Calculated properties

Calculations on monoclinic Ag2IrMn3 (Pm, #6) (under biaxial strain of -3% in the (001) plane, other dimensions fixed) with DFT-HSE06 yield an average DOS within approximately ±0.2 eV of the Fermi level of 0.380 states/eV per atom, a spin polarisation near the Fermi level of -17.84 % and a highest spin moment of any atom of 4.452 μB.

With DFT (LDA), we obtain for BaZrPd2Sb2 (P-3m1) an average DOS within approximately ±0.2 eV of the Fermi level of 0.479 states/eV per atom.

Calculations on tetragonal AgCu3In5 (I-4m2, #119) (shear strain of +3% between the [001] and [100] directions) with DFT-PBEsol yield an average DOS within approximately ±0.2 eV of the Fermi level of 0.317 states/eV per atom, an E_strain of 1.482 meV atom⁻¹ and a shear stress of 0.776 GPa.

With DFT (LDA), we obtain for rhombohedral Hg2MgTe4Zn (R3m, #160) an average DOS within approximately ±0.2 eV of the Fermi level of 0.466 states/eV per atom.